DFT results

Crystal & Space group & Theory & Remark & E$_{form}$ [eV/atom] \\
\hline
Au6 Fr2 S3 Se1 & Cm & DFT (PBEsol) & - & -0.42 \\
Ge1 Ni5 & Cmmm & DFT (PBEsol) & - & -0.20 \\
Ga5SbAs4 & I-4m2 & DFT (r2SCAN) & - & -0.39 \\
Bi1 In1 S2 & P2/c & PET-OMat-S (machine-learned potential) & - & -0.39 \\
Ca1 O4 Ti2 & Cmcm & SOGGA11 & - & -2.53 \\
elpasolite Cs$_2$AgBiBr$_6$ & - & DFT (r2SCAN) & - & -1.42 \\
Au2 S3 Sn1 Te1 Zn1 & Cm & WC & - & -0.15 \\
Cr5 W3 & P4/mmm & DFT (PBEsol) & - & 0.06 \\
Fr2LaInI6 & Fm-3m & DFT (PBEsol) & - & -1.45 \\
La1 N6 Sc5 & P-3m1 & hybrid DFT (HSE06) & - & -1.86 \\
Co1 Ni5 & P-6m2 & hybrid DFT (HSE06) & - & -0.05 \\
CdHg2SeTe2 & P3m1 & r2SCAN+D3(BJ) & - & -0.30 \\
Cu1 Hf1 Ti1 & P4/nmm & revTPSS & doubtful: it includes the strain energy of another functional's geometry & -0.12 \\
Nb1 Rb1 Te3 & Cmc2$_1$ & DFT (LDA) & doubtful: it includes the strain energy of another functional's geometry & -0.61 \\
Ga1 H1 Li1 Sb1 & P3m1 & vdW-DF2 & - & -0.20 \\
Bi2 S1 Se2 & C2/m & DFT (LDA) & - & -0.39 \\
As2 Ca2 Mn3 O2 & I-4m2 & vdW-DF & doubtful: it includes the strain energy of another functional's geometry & -1.53 \\
Nb1 O3 Sr1 & R-3c & DFT (r2SCAN) & - & -3.14 \\
C1 In1 Sc2 & R3m & hybrid DFT (HSE06) & - & -0.67 \\
B2 C1 Cu1 Ni1 Y1 & I-4m2 & hybrid DFT (HSE06) & doubtful: it includes the strain energy of another functional's geometry & -0.37 \\
ordered Ga$_{0.8}$In$_{0.2}$Sb & Imm2 & LAK & doubtful: it includes the strain energy of another functional's geometry & -0.27 \\
defect chalcopyrite ZnGa$_2$Se$_4$ & - & PET-OMAD-S (machine-learned potential) & - & -0.62 \\
Al1 Ti2 & P-62m & DFT (r2SCAN) & - & -0.28 \\
C2 N2 S2 Zn1 & P2$_1$/c & DFT (r2SCAN) & doubtful: it includes the strain energy of another functional's geometry & 0.06 \\